formula, system, theory, remark, result
Mo((CH3)3CNH)N adsorbed on Mo/N-terminated β-Mo2N(001), -, RPBE//rev-vdW-DF2, the same calculation in rev-vdW-DF2 missed its lab check, formation energy w.r.t. Mo(s) + CH4(g) + NH3(g) + H2(g) 4.17 eV
"hydroxylated monoclinic ZrO2(-111), with 4.5 bridging OH per nm²", "reaction Mo(MeCp)(CO)2(NO) → Mo(MeCp)(CO)(NO)* + CO (Mo(MeCp)(CO)2(NO) = dicarbonyl(methylcyclopentadienyl)(nitrosyl)molybdenum), 1.33 nm² cell", rev-vdW-DF2//r2SCAN+rVV10, not checked against measurements, ΔE_r for forming the adsorbed products from the non-interacting reactants -0.08 eV; reaction energy from the separated reactants to the separated products 0.10 eV; desorption energy of the gaseous by-product 0.18 eV
amorphous Al2O3 with 7.2 OH per nm², "reaction O-H* + GaMe3 → O-GaMe2* + CH4 (GaMe3 = trimethylgallium), 1.11 nm² cell, gas at 10 Pa", transition-state theory on HSE06-D3(BJ)//r2SCAN+rVV10, r2SCAN+rVV10 missed its lab check on sticking probabilities; includes a surface proton's move; one patch of a glass that a learned potential made; the slab has a lower form, "log₁₀ of the net reaction rate per surface site (s⁻¹) at 150 °C, side reactions ignored 4.4; log₁₀ of the net reaction rate per surface site (s⁻¹) at 250 °C, side reactions ignored 4.3; log₁₀ of the net reaction rate per surface site (s⁻¹) at 350 °C, side reactions ignored 4.2; log₁₀ of the net reaction rate per surface site (s⁻¹) at 450 °C, side reactions ignored 4.0"
aqueous Si-F hydrolysis on post-halogen-etch Si (Si(SiH3)3-F cluster) with H3O⁺ as the acid, "no further explicit waters, etchant at 1 mol/L, direct path with no adduct", ωB97M-V/SMD//B3LYP-D4, "this method missed its lab check; with so few waters the separated reactants lie too high, so the etchant seems too reactive", "effective activation Gibbs energy at 25 °C (maximum rise above the lowest preceding minimum, reactants included) 182.3 kJ mol⁻¹; lg(k/s⁻¹) per bond from Eyring theory at 25 °C and c(etchant) = 1 mol/L -19.1; log_10 of the per-bond second-order Eyring rate constant (M⁻¹ s⁻¹) at 25 °C in the dilute limit -19.1"